{"formula": "substrate-free ZrO2 film 6 cation layers thick, cut parallel to the (100) plane of the antipolar Pbca crystal", "case": "indexed with a = 10.1 Å, b = 5.3 Å, c = 5.1 Å, coverage of 4 H2O per 27 Å² on each surface", "xc": "PBEsol on r²SCAN+rVV10 geometries", "remark": "not checked against measurements", "ΔE vs. bulk m-phase (P21/c) and free H2O at 0 K [meV per cation]": -250.0, "energy of the parent bulk crystal relative to the bulk monoclinic (P21/c) phase [meV per cation]": 41.0}